Calculated properties

* 23.5Ta2O5-39.5ZrO2-37HfO2 glass (mol%): r2SCAN with HSE06's shift (remark: a learned potential made the glass) theoretical Tauc gap 4.85 eV, refractive index at 633 nm 2.147